Simulation summary

Compound, Symmetry, Theory, Result
FeNi₉Si₂, P4/mmm, r2SCAN with spin–orbit coupling, MAE per unit volume -0.044 MJ/m³; E_MAE -0.0058 meV per magnetic atom
Fe₂OsCl₈, P-1, r2SCAN+U+rVV10 shifted to the HSE06 gap, refractive index at 589 nm in a direction 33° from the a axis 1.96; refractive index for 589 nm light polarised at an angle of 3° to the b-axis 2.08; n(589 nm) at 44° from c 2.24